Calculated properties

Within r²SCAN, BaEu<sub>6</sub>H<sub>2</sub>Si<sub>3</sub>B<sub>6</sub>O<sub>26</sub> [P6mm] is found to have an effective mass of electrons of 32.00 m_0.